First-principles data

At the BLYP level, ordered Mg<sub>0.5</sub>Cd<sub>0.5</sub>S (P-4m2) (-1.2% biaxial strain in the (001) plane) shows a volume of 25.3 Å³/atom.